Compound & System & Method & Remark & Result \\
\hline
clean m-HfO$_2$(-111) & P atom (bonded to 3 H, and to Hf of the surface) of intact adsorbed PH3, adsorption density 0.76 nm⁻² & r²SCAN ΔSCF on r²SCAN+rVV10 geometries & not checked against measurements & ΔBE(P 2p3/2) vs. gas-phase PH$_3$ (reference P bonded to 3 H) -0.38 eV; ΔBE_initial(P 2p3/2) vs. P bonded to 3 H in PH$_3$(g) 1.17 eV; screening contribution to the P 2p3/2 binding energy shift with respect to P bound to 3 H atoms in gaseous PH$_3$ -1.55 eV \\
bare (0001) β-Si$_3$N$_4$ & P atom (in PH2; bonded to 2 H, and to Si of the surface) of reacted PH3 (split into PH2 (on Si) and H (on N)), adsorption density 0.67 nm⁻² & PBEsol ΔSCF on r²SCAN+rVV10 geometries & not checked against measurements; the surface is metastable, as it has a lower form; other products may be lower & ΔBE(P 2p3/2) vs. gas-phase PH$_3$ (reference P bonded to 3 H) -2.03 eV \\
clean W(110) surface & P atom (in HP; bonded to H, and to 4 W of the surface) of reacted PH3 (split into HP (on W) and 2 × H (on W)), adsorption density 0.88 nm⁻² & r²SCAN ΔSCF on r²SCAN+rVV10 geometries & not checked against measurements; other products may be lower & ΔE$_B$(P 2p3/2) relative to P bound to 3 H in PH$_3$(g), with the adsorbate-free work function φ added to the Fermi-referenced E$_B$ -2.92 eV; P 2p3/2 binding-energy shift excluding final-state relaxation, with the pre-adsorption surface work function added (reference: P bonded to 3 H in gas-phase PH$_3$) 1.19 eV; relaxation contribution to the P 2p3/2 chemical shift relative to P bonded to 3 H in the free PH$_3$ molecule, after addition of the adsorbate-free substrate's work function -4.11 eV \\
clean Cu(111) surface & P atom (bonded to 4 Cu of the surface) of reacted PCl3 (split into P (on Cu) and 3 × Cl (on Cu)), adsorption density 1.14 nm⁻² & PBEsol ΔSCF on r²SCAN+rVV10 geometries & not checked against measurements; other products may be lower & ΔE$_B$(P 2p3/2) relative to P bound to 3 Cl in PCl$_3$(g), with the adsorbate-free work function φ added to the Fermi-referenced E$_B$ -6.74 eV \\
bare a-InGaZnO$_4$ & P atom (bonded to 3 H, and to Zn of the surface) of intact adsorbed PH3, adsorption density 0.86 nm⁻² & PBEsol ΔSCF on r²SCAN+rVV10 geometries & not checked against measurements; one small patch, and a learned potential made the glass & ΔBE(P 2p3/2) vs. gas-phase PH$_3$ (reference P bonded to 3 H) 0.74 eV \\
clean Ru(0001) surface & P atom (bonded to 3 Ru of the surface) of reacted PCl3 (split into P (on Ru) and 3 × Cl (on Ru)), adsorption density 0.99 nm⁻² & PBEsol ΔSCF on r²SCAN+rVV10 geometries & not checked against measurements; other products may be lower & ΔE$_B$(P 2p3/2) relative to P bound to 3 Cl in PCl$_3$(g), with the adsorbate-free work function φ added to the Fermi-referenced E$_B$ -6.17 eV \\
bare (110) face of RuAl & P atom (bonded to 2 Ru and 2 Al of the surface) of reacted PCl3 (split into P (on Al and Ru) and 3 × Cl (on Al and Ru)), adsorption density 1.00 nm⁻² & r²SCAN ΔSCF on r²SCAN+rVV10 geometries & not checked against measurements; other products may be lower & ΔE$_B$(P 2p3/2) relative to P bound to 3 Cl in PCl$_3$(g), with the adsorbate-free work function φ added to the Fermi-referenced E$_B$ -6.60 eV; P 2p3/2 binding-energy shift excluding final-state relaxation, with the pre-adsorption surface work function added (reference: P bonded to 3 Cl in gas-phase PCl$_3$) -2.72 eV; relaxation contribution to the P 2p3/2 chemical shift relative to P bonded to 3 Cl in the free PCl$_3$ molecule, after addition of the adsorbate-free substrate's work function -3.88 eV \\
(2×1)-reconstructed Si(100) surface with each dimer atom capped by one H & P atom (in Cl2P; bonded to 2 Cl, and to Si of the surface) of reacted PCl3 (split into Cl2P (on Si) and Cl (on Si)), adsorption density 0.85 nm⁻² & r²SCAN ΔSCF on r²SCAN+rVV10 geometries & not checked against measurements; other products may be lower; less sure, as electrons probably drifted into a level that the hole pulls down & ΔBE(P 2p3/2) vs. gas-phase PCl$_3$ (reference P bonded to 3 Cl) -3.65 eV; screening contribution to the P 2p3/2 binding energy shift with respect to P bound to 3 Cl atoms in gaseous PCl$_3$ -2.21 eV \\
clean Mo(110) surface & P atom (bonded to 4 Mo of the surface) of reacted PH3 (split into P (on Mo) and 3 × H (on Mo)), adsorption density 0.89 nm⁻² & RPBE ΔSCF on r²SCAN+rVV10 geometries & not checked against measurements; other products may be lower & ΔE$_B$(P 2p3/2) relative to P bound to 3 H in PH$_3$(g), with the adsorbate-free work function φ added to the Fermi-referenced E$_B$ -4.50 eV \\
α-cristobalite SiO$_2$(101) surface with 4.9 single silanol groups per nm² & P atom (bonded to 5 F, and to O of the surface) of intact adsorbed PF5, adsorption density 0.61 nm⁻² & HSE06 ΔSCF on r²SCAN+rVV10 geometries & not checked against measurements; at best metastable, as a reacted form is lower & ΔBE(P 2p3/2) vs. gas-phase PF$_5$ (reference P bonded to 5 F) -1.87 eV \\
hydroxylated m-ZrO$_2$(-111) at a bridging OH coverage of 4.5 nm⁻² & P atom (in C4H10O3P; bonded to 3 O and C) of reacted BuPO3H2 (split into C4H10O3P (on Zr) and H (on O)), adsorption density 0.75 nm⁻² & PBEsol ΔSCF on r²SCAN+rVV10 geometries & not checked against measurements; other products may be lower & core-level P 2p3/2 binding-energy shift (relative to P bonded to 3 O and C in gaseous BuPO3H2) -1.47 eV \\
bare NiSi(010), in the setting Pnma, whose b is the shortest axis & P atom (in Cl2P; bonded to 2 Cl, and to 2 Si of the surface) of reacted PCl3 (split into Cl2P (on Ni and Si) and Cl (on Si)), coverage 0.89 per nm² & r²SCAN ΔSCF on r²SCAN+rVV10 geometries & not checked against measurements; the thin slab distorts; the surface is metastable, as it has a lower form; other products may be lower & ΔE$_B$(P 2p3/2) relative to P bound to 3 Cl in PCl$_3$(g), with the adsorbate-free work function φ added to the Fermi-referenced E$_B$ -3.93 eV; P 2p3/2 binding-energy shift excluding final-state relaxation, with the pre-adsorption surface work function added (reference: P bonded to 3 Cl in gas-phase PCl$_3$) -0.34 eV; relaxation contribution to the P 2p3/2 chemical shift relative to P bonded to 3 Cl in the free PCl$_3$ molecule, after addition of the adsorbate-free substrate's work function -3.59 eV \\
clean Co(0001) surface & P atom (in PH2; bonded to 2 H, and to 3 Co of the surface) of reacted PH3 (split into PH2 (on Co) and H (on Co)), adsorption density 1.19 nm⁻² & r²SCAN ΔSCF on r²SCAN+rVV10 geometries & not checked against measurements; other products may be lower & ΔE$_B$(P 2p3/2) relative to P bound to 3 H in PH$_3$(g), with the adsorbate-free work function φ added to the Fermi-referenced E$_B$ -2.60 eV; P 2p3/2 binding-energy shift excluding final-state relaxation, with the pre-adsorption surface work function added (reference: P bonded to 3 H in gas-phase PH$_3$) 1.62 eV; relaxation contribution to the P 2p3/2 chemical shift relative to P bonded to 3 H in the free PH$_3$ molecule, after addition of the adsorbate-free substrate's work function -4.22 eV \\
(2×2) phase of fcc-site O on Ir(111) at 1/4 ML coverage & P atom (in Cl2P; bonded to 2 Cl, and to O and Ir of the surface) of reacted PCl3 (split into Cl2P (on Ir and O) and Cl (on Ir)), adsorption density 0.98 nm⁻² & PBEsol ΔSCF on r²SCAN+rVV10 geometries & not checked against measurements; other products may be lower & ΔE$_B$(P 2p3/2) relative to P bound to 3 Cl in PCl$_3$(g), with the adsorbate-free work function φ added to the Fermi-referenced E$_B$ -2.19 eV \\
hydroxylated alpha-phase Al$_2$O$_3$ (0001) with 15.3 × 10¹⁴ bridging OH groups per cm² & P atom (in Cl2P; bonded to 2 Cl, and to O of the surface) of reacted PCl3 (split into Cl2P (on O) and HCl (with H from the slab, with no bond to the surface)), adsorption density 0.73 nm⁻² & PBEsol ΔSCF on r²SCAN+rVV10 geometries & not checked against measurements; other products may be lower & ΔBE(P 2p3/2) vs. gas-phase PCl$_3$ (reference P bonded to 3 Cl) -2.72 eV \\